Computed values

Calculations on LaNiSb (P63/mmc) with r²SCAN (remark: has imaginary modes) yield a min. phonon freq. (imag. as negative) of -14 cm⁻¹ and a largest phonon frequency in the Brillouin zone of 221 cm⁻¹.
Calculations on NaBaScSi2O7 (P21/m) with r²SCAN (remark: has imaginary modes) yield a min. phonon freq. (imag. as negative) of -32 cm⁻¹, a largest phonon frequency in the Brillouin zone of 1103 cm⁻¹ and a highest zone-center longitudinal optical phonon frequency of 1103 cm⁻¹.
With r2SCAN+rVV10, we obtain for LiNO3·3H2O (Cmcm) (remark: has imaginary modes) a min. phonon freq. (imag. as negative) of -157 cm⁻¹, a largest phonon frequency in the Brillouin zone of 3720 cm⁻¹ and a highest zone-center longitudinal optical phonon frequency of 3720 cm⁻¹.
Calculations on Sr2FeTeO6 (P-1) with r2SCAN+U (remark: has imaginary modes) yield a min. phonon freq. (imag. as negative) of -44 cm⁻¹, a largest phonon frequency in the Brillouin zone of 742 cm⁻¹ and a highest zone-center longitudinal optical phonon frequency of 734 cm⁻¹.